Pt₂SSe₃, S_Se⁰ (site 6 of 6) in a sheet, supercell size: 36 atoms
functional: HSE
z_max − z_min of the atomic positions: 2.757 Å
average outward displacement of the defect's nearest neighbors: -0.012 Å
maximum host-atom displacement: 0.041 Å

Zr₂Se₃Te, V_Zr⁰ (next to 5 Se and 1 Te) in a sheet, supercell size: 24 atoms
functional: r²SCAN
z_max − z_min of the atomic positions: 3.773 Å
average outward displacement of the defect's nearest neighbors: 0.186 Å
maximum host-atom displacement: 0.946 Å

Hf₄S₇Se, V_Hf⁰ (site 2 of 4) in a sheet, supercell size: 36 atoms
functional: GGA-PBEsol
z_max − z_min of the atomic positions: 3.443 Å

rubidium nickel hydride Rb₂NiH₄, (100) film, about 9 Å thick, orientation given in the ordered crystal's axes, with fluorine in place of the outermost hydrogen
functional: GGA-PBEsol
z_max − z_min of the atomic positions: 7.932 Å
minimum distance d_min from a substitution site to any atom in the rest of the slab: 1.864 Å

InSbSe₃, V_Sb⁰ in a sheet, supercell size: 20 atoms
functional: GGA-PBEsol
z_max − z_min of the atomic positions: 6.938 Å
average outward displacement of the defect's nearest neighbors: -0.215 Å
maximum host-atom displacement: 1.519 Å

HfSnSSe₃, V_Se⁰ (site 2 of 3) in a sheet, supercell size: 24 atoms
functional: HSE
z_max − z_min of the atomic positions: 3.653 Å
average outward displacement of the defect's nearest neighbors: 0.195 Å
maximum host-atom displacement: 0.688 Å

NpSeO₅, Sc_Np in a sheet, 1-in-4 replacement
functional: GGA-PBEsol
z_max − z_min of the atomic positions: 3.385 Å
mean distance between the dopant and its 2 nearest neighbours: 2.058 Å
ΔA_atom/A_atom: 16.98 %

HfSeTe, neutral Se vacancy (site 2 of 3) in a sheet, 27-atom cell
functional: r²SCAN
z_max − z_min of the atomic positions: 3.826 Å
average outward displacement of the defect's nearest neighbors: 0.363 Å
maximum host-atom displacement: 0.376 Å